Q: What does PBEsol give for vacancy-assisted diffusion of substitutional tin on silicon sites in 4H-carborundum (path: the lowest for long-range travel within one plane, charge -2) (remark: a rival form or path lies close; the supercell may bias an open shell's anisotropy; not checked against measurements)?
A: The slope of the migration barrier with tensile biaxial strain in the (001) plane is 43 meV/%, the slope of the migration barrier with tensile strain under uniaxial stress along [100] (minimum over orientations) is -73 meV/% and the slope of the migration barrier with tensile strain under uniaxial stress along [100] (maximum over orientations) is 174 meV/%.

Q: What does r2SCAN give for interstitial manganese diffusion in bixbyite diindium trioxide (space group No. 206) (path: the lowest for long-range travel, charge +2) (remark: the supercell may bias an open shell's anisotropy; not checked against measurements)?
A: The slope of the migration barrier with tensile biaxial strain in the (001) plane (minimum over orientations) is -115 meV/%, the slope of the migration barrier with tensile biaxial strain in the (001) plane (maximum over orientations) is -10 meV/%, the slope of the migration barrier with tensile strain under uniaxial stress along [110] (minimum over orientations) is -85 meV/% and the slope of the migration barrier with tensile strain under uniaxial stress along [110] (maximum over orientations) is 47 meV/%.